Calculated properties

Compound	Symmetry	Functional	Shear modulus [GPa]	Young's modulus [GPa]	Poisson ratio	Density [g/cm³]	Hydrostatic bulk modulus [GPa]	Universal anisotropy index
Sc4PdGaAl2	R-3m	r2SCAN	36.5	96.5	0.32	4.50	89.6	3.6